{"compound": "non-crystalline In–Ga–Zn oxide with [In]:[Ga]:[Zn] = 1:2:1", "system": "O atom (bonded to 2 In and 1 Ga; 3.90 Å from the defect) at interstitial H (charge -1; as a hydroxyl; nearest metals Ga at 2.3 Å, Zn at 2.3 Å, In at 2.6 Å, Ga at 2.8 Å and Ga at 3.0 Å)", "method": "DFT (r2SCAN)", "remark": "such values missed their lab check; a learned potential made the glass; it may ionize in a larger cell; metals trap two of the electrons, and in HSE06 such forms are almost never as stable as charge +1", "quadrupole coupling C_Q of ¹⁷O [MHz]": 5.03, "field-gradient asymmetry η": 0.63}
{"compound": "amorphous InGaZnO4 quenched at 3 K/ps", "system": "O atom (bonded to 1 In, 2 Ga and 1 Zn; 2.89 Å from the defect) at an O vacancy holding two H (charge 0; as two H on metals; the missing O was bonded to 1 In, 1 Ga and 1 Zn; nearest metals Zn at 2.1 Å, In at 2.1 Å, Zn at 2.7 Å, Ga at 3.0 Å and Ga at 3.1 Å)", "method": "HSE06 on r2SCAN geometries", "remark": "such values missed their lab check; a learned potential made the glass; the sign means little, as η is near 1", "quadrupole coupling C_Q of ¹⁷O [MHz]": -3.05}